We ran DFT (r2SCAN) on Ni₂CuIn₆ (I4/mcm) and found that its formation energy is -0.10 eV/atom.
When MgZr₂N₃ (Immm) is calculated with DFT (r2SCAN), the volume is 11.6 Å³/atom.
We ran DFT (r2SCAN) on La₂O₂(O₂) (C2/m) and found that its magnetic moment is 0.00 μB/atom.
We ran hybrid DFT (HSE06) on Na₂SrMg(PO₄)₂ (C2/c) and found that its calculated band gap is 7.12 eV.
When BaSr₂Nb₆F₂₀ (Cc) is calculated with DFT (r2SCAN), the shear modulus is 17 GPa and the Young's modulus is 44 GPa.
We ran a search for surface states (r2SCAN) on ZnSiP₂ (Pna2₁) (remark: may differ on a face or cut of like energy) and found that its calculated reach of empty surface states into the gap is 0.36 eV, its calculated reach of filled surface states into the gap is 0.00 eV and its calculated part of the gap that surface states fill is 0.36 eV.
When the (20-21) surface of Zr5Si3C (P63/mcm) is calculated with DFT (r2SCAN), the surface energy is 2.16 J/m2.
When Na₅AlO₄ (Pmmn) is calculated with DFT (r2SCAN), the shear modulus is 28 GPa and the Young's modulus is 72 GPa.
We ran r2SCAN+rVV10 on Tl7TcP8O16F16 (C2/m) and found that its density is 5.04 g/cm³, its energy above competing phases is 124 meV/atom and its cohesive energy is 4.52 eV/atom.
When the Sr₄Mg₃(001) surface (I4/mmm) is calculated with DFT (r2SCAN), the surface energy is 0.38 J/m2.
We ran the study of doping limits (r2SCAN+rVV10, against HSE06's band edges) on Sr₇PbS₈ (P4/mmm) and found that its p-type doping limit above the valence-band top is 0.11 eV and its n-type doping limit below the conduction-band bottom is 0.61 eV.
We ran the study of doping limits (r2SCAN+rVV10, against HSE06's band edges) on α-SnSe and found that its p-type doping limit above the valence-band top is -0.40 eV and its n-type doping limit below the conduction-band bottom is -0.04 eV.
When Pb₂Zr₁₁N₁₀ (P3̄m1) is calculated with DFT (r2SCAN), the volume is 14.2 Å³/atom.
When Mn2GeO4 (Pnma) is calculated with r2SCAN+U, the shear modulus is 47 GPa and the Young's modulus is 124 GPa.
When the marcasite-type RuN₂(001) surface is calculated with DFT (r2SCAN), the work function is 3.91 eV.
We ran DD-RSH-CAM, as a correction to r2SCAN+rVV10 on the (10-10) surface of Cd(OH)Cl (P63mc) and found that its ionisation energy by DD-RSH-CAM is 9.47 eV and its electron affinity by DD-RSH-CAM is 3.79 eV.
We ran DFT (r2SCAN) on Zn2Hf5N4 (P63/mmc) and found that its volume is 13.3 Å³/atom.
When Ni₇PtGa₁₆S₃₂ (C2/m) is calculated with r2SCAN+rVV10, the density is 4.17 g/cm³, the energy above competing phases is 27 meV/atom and the cohesive energy is 4.07 eV/atom.
We ran DFT (r2SCAN) on TiRh₃Al₂ (Immm) and found that its density is 8.26 g/cm³, its energy above competing phases is 13 meV/atom, its cohesive energy is 5.79 eV/atom and its states at Fermi level is 0.57 per eV per atom.
When CoMn₂AuO₆ (C2/m) is calculated with r2SCAN+U, the formation energy is -1.37 eV/atom.
When the Ni₃CoTe₈(0001) surface (P3̄m1) (treated as non-magnetic) is calculated with DFT (r2SCAN), the work function is 4.67 eV.
We ran G0W0 from r2SCAN (with r2SCAN's spin-orbit coupling added) on GaAl₂Se₃ (P6₃/mcm) and found that its calculated least direct gap by G0W0 with spin-orbit coupling is 2.75 eV and its calculated excess of the least direct gap over the band gap by G0W0 with spin-orbit coupling is 0.19 eV.
When GaCrO4 (C2/m) is calculated with DFT (r2SCAN), the density is 4.35 g/cm³, the energy above competing phases is 71 meV/atom and the cohesive energy is 4.86 eV/atom.
When Rb₂Cd₂O₃ (C2/m) is calculated with DFT (r2SCAN), the calculated least direct gap is 1.08 eV.